According to DFT-HSE06, AlInCa2S5 (space group Cmc2_1) has a theoretical bandgap energy of 3.06 eV. According to r2SCAN+U, AgMo3O16P3 (space group P-1) has a shear modulus μ of 27.5 GPa, an elastic modulus of 71.3 GPa, a Poisson's ratio σ of 0.30, a density of 4.06 g cm⁻³, a K of 45.7 GPa and a universal anisotropic index of 4.9. At the DFT-r2SCAN level, ZnCaF5 (space group C2/c) shows a saturation magnetic polarisation J_s of 0.12 T and a spin polarisation P(E_F) of -100 %. According to DFT-r2SCAN, the 193Ir Mössbauer parameters of InIr4La2Sb3 (space group P-4m2) has an average isomer shift relative to Ir metal of -0.65 mm/s.